Simulation summary

## Ba2O6TiZr (space group P4/mmm), started as Pmm2
rigid-ion Morse (force field) results
energy relative to the P4/mmm structure: 0.00 meV/atom

## HfO6Sr2Zr (space group I4/m)
MACE-MPA-0 (machine-learned potential) results
energy relative to the P4/mmm structure: -36.63 meV/atom

## Ba2HfO6Zr (space group Fm-3m)
vdW-DF-cx results
remark: doubtful: it includes the strain energy of another functional's geometry
energy relative to the P4/mmm structure: -0.25 meV/atom

## O6PbSr2Ti (space group I4/m)
LAK results
remark: doubtful: it includes the strain energy of another functional's geometry
energy relative to the P4/mmm structure: -50.74 meV/atom

## FeNi (space group Pm-3m)
GGA-PBE results
remark: doubtful: it includes the strain energy of another functional's geometry
energy relative to the P4/mmm structure: 144.9 meV/atom

## O6Sr2TiZr (space group P4mm)
GGA-PBE results
energy relative to the P4/mmm structure: -3.43 meV/atom

## HfO6SnSr2 (space group P4/mmm), started as P4mm
GGA-PBE results
remark: doubtful: it includes the strain energy of another functional's geometry
energy relative to the P4/mmm structure: -0.10 meV/atom

## RuIr (space group Pm-3m)
optB88-vdW results
remark: doubtful: it includes the strain energy of another functional's geometry
energy relative to the P4/mmm structure: 621.1 meV/atom

## BaSrTi2O6 (space group Cm)
SCAN results
remark: doubtful: it includes the strain energy of another functional's geometry
energy relative to the P4/mmm structure: -1.43 meV/atom

## CuNi (space group Pm-3m)
DFT-LDA results
remark: doubtful: it includes the strain energy of another functional's geometry
energy relative to the P4/mmm structure: 42.16 meV/atom

## Mg3O4Zn (space group R-3m)
r2SCAN+D4 results
energy relative to the P4/mmm structure: 1.30 meV/atom

## SrCaZr2O6 (space group Imm2)
SevenNet-0+D3(BJ) (machine-learned potential) results
energy relative to the P4/mmm structure: -115.5 meV/atom

## CaO6Sn2Sr (space group Fm-3m)
r2SCAN+D3(BJ) results
remark: doubtful: it includes the strain energy of another functional's geometry
energy relative to the P4/mmm structure: 1.46 meV/atom

## O6Pb2SnZr (space group R3m)
GGA-PBE results
energy relative to the P4/mmm structure: -45.97 meV/atom

## O6Pb2SnTi (space group Fm-3m)
GGA-PBE results
energy relative to the P4/mmm structure: -12.15 meV/atom

## BiSb (space group R3m)
r²SCAN results
energy relative to the P4/mmm structure: -92.89 meV/atom

## O6Sn2TiZr (space group R3m)
rSCAN results
remark: doubtful: it includes the strain energy of another functional's geometry
energy relative to the P4/mmm structure: -152.6 meV/atom

## CuIn (space group P4/mmm), started as Cmmm
PBE+D2 results
remark: doubtful: it includes the strain energy of another functional's geometry
energy relative to the P4/mmm structure: 2.74 meV/atom

## cubic double perovskite O6Pb2ScTa
WC results
energy relative to the P4/mmm structure: -25.22 meV/atom

## AgScSe2 (space group I4_1/amd)
DFT-LDA results
remark: doubtful: it includes the strain energy of another functional's geometry
energy relative to the P4/mmm structure: -36.55 meV/atom

## MoW (space group Cmmm)
PBE+rVV10L results
remark: doubtful: it includes the strain energy of another functional's geometry
energy relative to the P4/mmm structure: 3.00 meV/atom

## AuIn (space group Fm-3m)
PET-OMat-S (machine-learned potential) results
energy relative to the P4/mmm structure: -70.02 meV/atom

## BiNaS2 (space group R-3m)
GGA-PBE results
remark: doubtful: it includes the strain energy of another functional's geometry
energy relative to the P4/mmm structure: -100.5 meV/atom

## RuTa (space group R-3m)
GGA-PBE results
remark: doubtful: it includes the strain energy of another functional's geometry
energy relative to the P4/mmm structure: 289.4 meV/atom